DFT-PBE gives a neutral Ge vacancy in WMoGeSi3 (space group Amm2) (36-atom cell) an average outward displacement of the defect's nearest neighbors of -0.067 Å and a displacement d_max of the most displaced host atom of 0.203 Å.